Calculated properties

LaPd2ZnAl (P4/nmm, tetragonal) by r²SCAN → interband ε2 (0.5 eV) 92, interband ε2 (0.75 eV) 56, interband ε2 (1 eV) 35, interband ε2 (1.25 eV) 22, interband ε2 (1.5 eV) 16, interband ε2 (2 eV) 14
LaPdGa2 (R-3m, rhombohedral) by r²SCAN → interband ε2 (3 eV) 9.1, interband ε2 (5 eV) 9.5
Ni2ZnAl (P4/mmm, tetragonal) by r²SCAN → interband ε2 (0.5 eV) 34, interband ε2 (0.75 eV) 11, interband ε2 (1 eV) 8.9, interband ε2 (1.25 eV) 9.6, interband ε2 (1.5 eV) 10, interband ε2 (2 eV) 9.9
LaEuCoH6 (F-43m, cubic) by r²SCAN → interband ε2 (3 eV) 3.3, interband ε2 (5 eV) 3.3
V3Ru2Rh (P4/mmm) by r²SCAN → interband ε2 (0.5 eV) 88, interband ε2 (0.75 eV) 55, interband ε2 (1 eV) 41, interband ε2 (1.25 eV) 32, interband ε2 (1.5 eV) 31, interband ε2 (2 eV) 29
Hf6RuTe2 (P-62m, hexagonal) by r²SCAN → interband ε2 (3 eV) 16, interband ε2 (5 eV) 9.5
Zr4FeRh (I422, tetragonal) by r²SCAN → interband ε2 (0.5 eV) 114, interband ε2 (0.75 eV) 78, interband ε2 (1 eV) 54, interband ε2 (1.25 eV) 42, interband ε2 (1.5 eV) 33, interband ε2 (2 eV) 21
ZrVFe (Imma, orthorhombic) by r²SCAN → interband ε2 (3 eV) 19, interband ε2 (5 eV) 10
ScMg2Ag8 (C2/m, monoclinic) by r²SCAN → interband ε2 (3 eV) 7.1, interband ε2 (5 eV) 4.2
CaPtIn (P-62m, hexagonal) by r²SCAN → interband ε2 (3 eV) 11, interband ε2 (5 eV) 5.0
ZnPdRh2O6 (Cmmm, orthorhombic) by r²SCAN → interband ε2 (3 eV) 8.3, interband ε2 (5 eV) 7.8
Ba3Ca2Sb4 (C2/m, monoclinic) by r2SCAN+rVV10 → interband ε2 (0.5 eV) 0.71, interband ε2 (0.75 eV) 1.2, interband ε2 (1 eV) 1.1, interband ε2 (1.25 eV) 0.93, interband ε2 (1.5 eV) 1.1, interband ε2 (2 eV) 6.0